r2SCAN run on Mg2CdAs2 in Pcca, NM calculation finished: theoretical band gap = 1.1 eV